First-principles data

The (001) surface plane of tetragonal ThSnSe (#129) was studied in RPBE, where its RPBE ΔE_ads(*O) equals 0.03 eV, its E_ads of CO (RPBE) equals -0.24 eV and its difference in adsorption energy (O minus CO) calculated with the RPBE functional equals 0.27 eV.
monoclinic Gd12TaNb3O28 (#12) was studied in HSE06, where its computed energy band gap equals 4.28 eV.
tetragonal MgHg2 (#139) was studied in PBEsol, where its ΔH_f equals -0.22 eV/atom. Measurements on it find a formation enthalpy of -60.5 kJ/mol, or -0.209 eV/atom (298 K, Knudsen effusion mass spectrometry).
Within r2SCAN, harmonic, orthorhombic Lu2UO6 (#71) is found to have a lowest Γ-point optical phonon frequency (r2SCAN, negative if imaginary) of 102 cm⁻¹, a highest q = 0 phonon frequency from the analytic part of the r2SCAN dynamical matrix of 657 cm⁻¹, a lowest r2SCAN phonon frequency at zone-boundary points q = G/2 (negative if imaginary) of 70 cm⁻¹, a r2SCAN most negative phonon frequency (0 if no imaginary modes) of 0 cm⁻¹, a max. phonon freq. (r2SCAN) of 676 cm⁻¹ and a r²SCAN mean phonon frequency of 328 cm⁻¹.
Within r2SCAN+rVV10, AuGeTe (Pca21) is found to have a bulk modulus B of 82 GPa.
The (331) surface plane of cubic KSbO3 (potassium metaantimonate) (#227) was studied in r2SCAN+rVV10 (remark: perhaps lowered by a distortion), where its specific surface energy equals 1.49 J/m².
triclinic Ag16Ga15AsTe8S24 (#1) was studied in r2SCANh, where its ΔH_f equals -0.53 eV/atom.
Within r2SCAN, cubic TiW7 (#229) is found to have a modulus of elasticity in shear of 133 GPa and a Young's modulus of elasticity of 347 GPa.
Within r2SCAN+rVV10, tetragonal Nb3Ag2 (#139) is found to have a bulk modulus B of 161 GPa.
trigonal LaFeTeO6 (#163) was studied in r2SCAN, where its V/N equals 13.6 Å³ per atom.
Within HSE06, Cd2TeI3 (P21/c) is found to have a computed energy band gap of 2.74 eV.
Within r2SCAN, orthorhombic Th5Al6 (#65) is found to have a modulus of elasticity in shear of 44 GPa and a Young's modulus of elasticity of 111 GPa.
Ge5Te6 (C2/m) was studied in HSE06, where its computed energy band gap equals 0.29 eV.
monoclinic Ni2P2O7 (nickel diphosphate) (#12) was studied in a learned potential, on slabs that it relaxed and DFT didn't, where its weighted surface energy ⟨γ⟩ from the Wulff construction (slabs optimised with an ML potential, not with DFT) equals 0.84 J/m², its relative area of the predominant {hkl} family on the equilibrium crystal shape (ECS), from MLIP-optimized slabs without DFT reoptimization equals 55 %, its Wulff shape flatness (MLIP-relaxed slabs, no DFT relaxation) equals 1.27, its elongation of the Wulff polyhedron based on surface slabs relaxed by a machine-learned force field instead of DFT equals 1.367 and its ECS sphericity from MLFF-relaxed slabs without DFT relaxation equals 0.88.
Within r2SCAN+rVV10, monoclinic LiMn2I6 (#12) is found to have an area-averaged γ of the equilibrium crystal shape (ECS) of 0.18 J/m², a relative area of the most exposed facet family in the Wulff construction of 31 %, a flatness of the Wulff polyhedron of 1.09, an elongation of the equilibrium crystal shape of 1.13, a particle sphericity from the Wulff construction of 0.92 and a formation energy of a 5 nm nanoparticle of -0.751 eV/atom.
The (110) surface plane of orthorhombic HfZrN (#31) was studied in r2SCAN, where its specific surface energy equals 2.56 J/m².
Within r2SCAN+rVV10, the (100) surface plane of tetragonal RhAu8 (#139) is found to have an electron work function of 5.14 eV.
tetragonal HfGeSe (#129) was studied in PBEsol, where its bulk modulus B equals 123 GPa.
Within r2SCAN, B20 nickel monosilicide is found to have a modulus of elasticity in shear of 46 GPa and a Young's modulus of elasticity of 128 GPa. In experiments on NiSi (Pnma), the Young's modulus is 132 GPa (average for polycrystalline thin film).
Within r2SCAN+rVV10, CaPbTe2 (P4/mmm) is found to have a hydrogenic donor ionization energy E_D of 0.8 meV, a donor Bohr radius of 150.8 Å and a static relative permittivity ε_r screening a point charge of 61.5.
Within r2SCAN+rVV10, the (20-1) surface plane of monoclinic Nd8P4S3 (#12) is found to have a specific surface energy of 0.89 J/m².
MgSiAsP (I212121) was studied in HSE06, where its computed E_g^dir equals 1.89 eV and its computed band gap with SOC equals 1.86 eV.
The (010) surface plane of orthorhombic Cu2MgSiS4 (#31) was studied in the study of adsorption in HSE06+D4 (starting from r2SCAN's structures), where its O* adsorption energy ΔE_ads (hybrid DFT, HSE06+D4) equals 1.82 eV, its S* adsorption energy ΔE_ads (hybrid DFT, HSE06+D4) equals 1.13 eV and its E_ads(O) − E_ads(S) (HSE06+D4) equals 0.684 eV.
orthorhombic Ti2PtN (#63) was studied in PBEsol, where its crystal density equals 10.22 g cm⁻³, its ΔE vs. competing phases equals 9 meV atom⁻¹ and its N(E_F) equals 0.46 per eV per atom.